At the DFT (PBEsol) level, InGa2N2As [P3m1] shows a heat of formation of -0.11 eV/atom.

At the rVV10 level, ZnSe2C2O6F6 [R-3] shows a heat of formation of -1.13 eV/atom.

At the DFT (PBEsol) level, Mo3Se4Te2 [P-3m1, no. 164] (remark: doubtful: it includes the strain energy of another functional's geometry) shows a heat of formation of -0.31 eV/atom.

At the DFT-LDA level, AgCuAl2S4 [I-42m, no. 121] shows a heat of formation of -0.90 eV/atom.

At the AM05 level, CaCu2AgZn2 [P-3m1, no. 164] shows a heat of formation of -0.10 eV/atom.

At the HSE06 hybrid DFT level, Mg4SnTe5 [Immm, no. 71] shows a heat of formation of -0.82 eV/atom.

At the DFT (PBEsol) level, gamma-LiBO2 shows a heat of formation of -2.48 eV/atom. Experimentally, LiBO2 (P21/c) has a formation enthalpy of -1032.2 kJ/mol (298.15 K).

At the optB86b-vdW level, V2Nb2MoWP6 [R3, no. 146] shows a heat of formation of -0.80 eV/atom.

According to DFT (PBEsol), Hf3NbN3 [R3m, no. 160] has a heat of formation of -1.42 eV/atom.

At the rMS-RPBEl level, TaVCSi [P-3m1, no. 164] shows a heat of formation of -0.51 eV/atom.

According to DFT (PBEsol), ZrWO4 [Cmmm] has a heat of formation of -2.52 eV/atom.

According to rev-vdW-DF2, MgLaGa2 [P4/mmm, no. 123] has a heat of formation of -0.41 eV/atom.

At the MACE-MPA-0 (machine-learned potential) level, BePb4SSe4 [R3m, no. 160] shows a heat of formation of -0.41 eV/atom.

According to PBEsol+D3(BJ), GeSbTe3 [R-3, no. 148] has a heat of formation of -0.06 eV/atom.

According to HSE06 hybrid DFT, Ag2LiAsTe4 [I-4, no. 82] has a heat of formation of -0.24 eV/atom.

According to SevenNet-l3i5 (machine-learned potential), Nb5Cr [Cmmm, no. 65] has a heat of formation of 0.09 eV/atom.

According to r2SCAN meta-GGA, AgTaSe3 [Cmcm, no. 63] has a heat of formation of -0.61 eV/atom.

At the rVV10 level, CaAgSCl [R-3m, no. 166] shows a heat of formation of -1.59 eV/atom.

At the DFT (PBEsol) level, BaGa2Te4 [Cccm] shows a heat of formation of -0.76 eV/atom.

According to SCAN+rVV10, Ti2V2Ru [R-3m, no. 166] has a heat of formation of -0.26 eV/atom.

According to r2SCAN+D3(BJ), BiSbSTe2 [P2/m, no. 10] has a heat of formation of -0.29 eV/atom.

At the r2SCAN+rVV10 level, Ge2ScSbSe5 [R3m] shows a heat of formation of -0.66 eV/atom.

According to r2SCAN+D3(BJ)-ATM, Na3WO3F3 [R3, no. 146] has a heat of formation of -2.74 eV/atom.

According to SCAN, Ba2ZnWS6 [Fm-3m, no. 225] (remark: doubtful: it includes the strain energy of another functional's geometry) has a heat of formation of -1.24 eV/atom.

At the r2SCAN+SOC level, Bi4SeTe5 [R-3m, no. 166] (remark: doubtful: it includes the strain energy of another functional's geometry) shows a heat of formation of -0.22 eV/atom.

According to DFT (PBEsol), RbKSe [Pnma, no. 62] has a heat of formation of -1.08 eV/atom.

At the HSE06 hybrid DFT level, TiIr2Ga [I4/mmm] shows a heat of formation of -1.01 eV/atom.

At the DFT-LDA level, La3YO6 [P3m1] shows a heat of formation of -3.69 eV/atom.

At the rVV10 level, Au2Ga2S3Se [R3m, no. 160] shows a heat of formation of -0.19 eV/atom.

At the DFT (PBEsol) level, WV3N4 [Cmm2] shows a heat of formation of -1.18 eV/atom.

According to DFT (PBEsol), Ba4Mn4Sn3Ge [I4mm, no. 107] (remark: not the ground state) has a heat of formation of -0.19 eV/atom.

At the PET-OMat-S (machine-learned potential) level, HgMgSe2 [Pmc21, no. 26] shows a heat of formation of -0.71 eV/atom.